{"compound": "CdO8Sn2Zn3", "space_group": "#166", "system": "neutral vacancy on the Zn sublattice (VZn), 28-atom cell, from the pure elements", "method": "r²SCAN+D3(BJ)", "defect formation energy [eV]": 6.54}
{"compound": "Al5Ca2SnSr3", "space_group": "#187", "system": "neutral vacancy on the Sr sublattice (VSr) (5-fold site), 33-atom cell, from the pure elements", "method": "PET-OMAD-S (machine-learned potential)", "defect formation energy [eV]": 2.22}
{"compound": "In4As3Sb", "space_group": "P1", "system": "neutral As-on-Sb antisite, 32-atom cell, from the pure elements", "method": "MACE-MPA-0 (machine-learned potential)", "defect formation energy [eV]": -0.28}
{"compound": "C2SZr3", "space_group": "#194", "system": "neutral vacancy on the Zr sublattice (VZr) (3-fold site), 48-atom cell, from the pure elements", "method": "AM05", "remark": "doubtful: it includes the strain energy of another functional's geometry", "defect formation energy [eV]": 5.37}
{"compound": "Ba3LaAg4", "space_group": "P4/mmm", "system": "neutral La interstitial, 32-atom cell, from the pure elements", "method": "PBEsol", "defect formation energy [eV]": 1.87}
{"compound": "MgScPd4Ga2", "space_group": "R-3m", "system": "neutral Sc-on-Pd antisite (next to 4 Ga, 3 Mg and 1 Sc), 32-atom cell, from the pure elements", "method": "r²SCAN+D3(BJ)-ATM", "remark": "doubtful", "defect formation energy [eV]": 0.96}
{"compound": "Al3As2InP2", "space_group": "#156", "system": "neutral Al on the In site (AlIn), 72-atom cell, from the pure elements", "method": "LDA", "remark": "doubtful: it includes the strain energy of another functional's geometry", "defect formation energy [eV]": -0.71}
{"compound": "AlCa2Rh3Si4", "space_group": "#115", "system": "neutral Rh on the Ca site (RhCa), 30-atom cell, from the pure elements", "method": "HSE06", "remark": "doubtful: it includes the strain energy of another functional's geometry", "defect formation energy [eV]": 1.30}